Simulation summary

Formula; System; Functional; Remark; Bond length Cu-O [Å]; Bond length Cu-I (to the adsorbate) [Å]
bare Cu2O(111); "surface Cu atom (bonded to O, and to I of the adsorbate; 0.6 Å below the adsorbate-free surface's top heavy atom; one of 2 alike) beside reacted SiH2I2 (split into H2ISi (on Cu and O) and I (on Cu)), coverage 0.81 per nm²"; r2SCAN+rVV10; "another termination may be more stable; the surface is metastable, as it has a lower form; includes a rearrangement of the slab; other products may be lower"; 1.88; 2.47